Simulation summary

| crystal | case | method | remark | result |
|---|---|---|---|---|
| alpha-alumina | complex of Ge substituting for Al and Zr substituting for Al, charge +1, spin 1/2, about C3 symmetry, nucleus: Ge with 3 O at 1.82 Å, part of the defect and with the most spin | r2SCAN on HSE06 geometries | this charge is never the stable one; the isotropic part lacks core polarization | isotropic ⁷³Ge hyperfine constant -959 MHz; anisotropic ⁷³Ge hyperfine coupling constant b (A∥ = a + 2b) -13.0 MHz |
| Si(100)-(2×1), with one H on each dimer atom | band of the antisymmetric C-H stretch of CH3 bonded to C (4 modes per cell) at the reacting site after the step Si-H* + Hf(MeCp)2Me(OMe) → Si-Hf(MeCp)2(OMe)* + CH4, 1.2 nm² cell | r2SCAN+rVV10 | not checked against measurements; the product may have lower forms | out-of-plane IR intensity per cell 6.8 km/mol |
| SiH(CH3)3 adsorbed on the Mo(110) surface with 2.3 preadsorbed acetylacetonate ligands per nm² | 1.75 nm² cell, acac: acetylacetonate | r2SCAN+rVV10//rev-vdW-DF2 | the same calculation in rev-vdW-DF2 missed its lab check on clean surfaces; an adsorbed state may be short-lived; it may split as it lands; the layer has a lower arrangement that the search missed; the clean surface's cell may differ in width | adsorption energy difference from the bare surface (positive if weaker) 0.08 eV |
| H_i defect in amorphous In-Sn oxide, cation ratio In:Sn = 5:1 | total charge -1, hydroxyl O with neighbours Sn (2.09 Å) and In (2.19 Å), 1.51 Å between H and the next O | r2SCAN | a learned potential made the glass; this method's wavenumbers just missed their lab check | harmonic O–H stretch wavenumber 2719 cm⁻¹; d(O–H) 1.011 Å; QB(H) 0.61 e |